Sb_4 on clean GaAs(110), lowest heaped or upright form by r²SCAN+rVV10 → shortest Sb-Sb distance in the cluster 2.86 angstrom, nearest-neighbor distance to a surface As atom 2.60 angstrom, Bader net charge on the supported cluster (positive = electron-deficient) 0.18 e, Σm_Hirshfeld over the cluster atoms (spin only) 0.0 μ_B, energy to detach the cluster from the support with its shape held frozen (positive if bound) 4.06 eV